Computed values

With r2SCAN+U, we obtain for CaTiO2 (space group P63/mmc) a modulus of elasticity in shear of 119 GPa and an E of 290 GPa.
With r2SCAN+rVV10, we obtain for CaAl<sub>3</sub>(NO<sub>2</sub>)F<sub>12</sub> (space group R-3m, No. 166) a modulus of elasticity in shear of 37 GPa and an E of 89 GPa.
Calculations on BiScTeO<sub>6</sub> (space group P2<sub>1</sub>2<sub>1</sub>2<sub>1</sub>, No. 19) with PBEsol yield a modulus of elasticity in shear of 47 GPa and an E of 125 GPa.
With r2SCAN+rVV10, we obtain for ordered Hg<sub>0.5</sub>Cd<sub>0.5</sub>S (space group P-4m2, No. 115) a modulus of elasticity in shear of 14 GPa and an E of 40 GPa.
Calculations on Sn4WO11 (space group P-1) with r2SCAN yield a modulus of elasticity in shear of 87 GPa and an E of 222 GPa.
Calculations on 12H AlON polytypoid (Al<sub>6</sub>O<sub>3</sub>N<sub>4</sub>) (space group P6<sub>3</sub>/mmc, No. 194) with r2SCAN yield a modulus of elasticity in shear of 121 GPa and an E of 306 GPa.
With r2SCAN+rVV10, we obtain for ZrTe2Br5 (space group C2/m) a modulus of elasticity in shear of 7 GPa and an E of 18 GPa.
Calculations on Zn<sub>2</sub>GeO<sub>4</sub> (zinc germanate) (space group P4<sub>1</sub>22, No. 91) with r2SCAN yield a modulus of elasticity in shear of 78 GPa and an E of 205 GPa.
With r2SCAN, we obtain for Pb<sub>3</sub>Th<sub>5</sub>O<sub>4</sub> (space group P4/mmm, No. 123) a modulus of elasticity in shear of 25 GPa and an E of 70 GPa.
Calculations on Au<sub>4</sub>Al<sub>3</sub> (space group I4/mmm, No. 139) with r2SCAN yield a modulus of elasticity in shear of 36 GPa and an E of 99 GPa.
Calculations on Zr<sub>2</sub>N (space group P-3m1, No. 164) with r2SCAN yield a modulus of elasticity in shear of 72 GPa and an E of 189 GPa.
With r2SCAN, we obtain for CaAg<sub>4</sub>Al<sub>8</sub>Si (space group P4mm, No. 99) a modulus of elasticity in shear of 36 GPa and an E of 94 GPa.